formula  system  theory  remark  result
the reaction Rh(acac)(cod)* → Rh(CH3C(O)CHC(CH2)O)(cod)* + H* on Rh(111) precovered with 5.7 CO per nm²  1.57 nm² cell, acac: acetylacetonate, cod: 1,5-cyclooctadiene  RPBE//rev-vdW-DF2  the reactant is unbound in this method, so this means little  Ea from the adsorbed reactant 0.61 eV
diffusion of the pair of substitutional Mn and a vacancy on Si sites in bulk MnP-type NiSi  -  RPBE  not checked against measurements  E_mig 1.16 eV
amorphous mixed oxide of indium, gallium and zinc in the atomic proportions 10:1:1  In atom (with a share of the trapped electrons; neighbours O at 2.15, 2.21, 2.27, 2.36 and 2.36 Å; nearest metal In at 2.74 Å; 2.72 Å from the defect) at interstitial H (charge -1; as a hydroxyl; nearest metals Ga at 2.4 Å, In at 2.6 Å, In at 2.7 Å, In at 2.7 Å and In at 3.2 Å)  LAK ΔSCF on r²SCAN geometries  not checked against measurements; a learned potential made the glass; metals trap two of the electrons, and in HSE06 such forms are almost never as stable as charge +1; includes a lasting rearrangement of the glass; without the cell's charged background, about 0.2 eV higher per unit of positive charge  In 3d BE shift vs. mean In BE of the defect-free film 0.00 eV
Ag solute at the CSL-matched Mo(110)‖Ti(0001) interface  one solute atom per 1.05 nm², matched at 15:14 surface cells, rotated by 0.4°, Ti strained by 1.4% and -0.6%  DFT (r2SCAN)  not checked against measurements; an idealized interface, with no sites tried inside the Ti; the partner has distorted; a lower, rearranged form isn't counted; the host has moments that may be an artifact  free-surface segregation energy of a substitutional solute in molybdenum, segregated to the Mo fracture surface (negative if bound) -1.66 eV
amorphous mixed oxide of indium, gallium and zinc in the atomic proportions 1:4:1  In atom (bonded to 6 O; 3.59 Å from the defect) at interstitial H (charge -1; as a hydroxyl; nearest metals Ga at 2.5 Å, Zn at 2.7 Å, In at 2.7 Å, Ga at 3.0 Å and In at 3.0 Å)  DFT (r2SCAN)  such values missed their lab check, which had only other elements; a learned potential made the glass; it may ionize in a larger cell; metals trap two of the electrons, and in HSE06 such forms are almost never as stable as charge +1; includes a lasting rearrangement of the glass  nuclear quadrupole interaction constant C_Q(¹¹⁵In) 264 MHz; η (EFG) 0.70
wurtzite Al0.75Y0.25N(0001) capacitor with Zr(0001) electrodes under short-circuit boundary conditions  8 cation planes thick, ordered alloy with zigzag chains of the rarer cation, hcp Zr strained to fit the film, single domain, planes counted from the interface that the polarization points away from  r²SCAN+rVV10  not checked against measurements; an interface reacted  out-of-plane polar off-centering of cations relative to anions in cation plane 7 0.61 angstrom; out-of-plane polar off-centering of cations relative to anions in cation plane 8 0.60 angstrom
a Si dangling bond (backed by two Si and one O) near the interface of HfSiO4 on Si(001)  0.6 Å into the Si from interface 2, the lower (001) face of Si against HfSiO4, total charge 0, reaction: Si• + HCl → Si-Cl + H  HISS  one path at one site in one model; the released atom ends up bonded, not free; an end point may not be fully relaxed; the path dips below its end; not checked against measurements  ΔEFS vs. DB⁰ + HCl(g) 0.55 eV
BH/Ir(100)  1.19 nm² cell  rev-vdW-DF2  -  surface work function at 14.3 adsorbates/nm² 5.53 eV; Bader net charge per adsorbed species (mean) at 14.3/nm² 0.23 e; surface work function at 15.9 adsorbates/nm² 5.16 eV; Bader net charge per adsorbed species (mean) at 15.9/nm² 0.24 e; surface work function at 21.0 adsorbates/nm² 4.14 eV; Bader net charge per adsorbed species (mean) at 21.0/nm² 0.20 e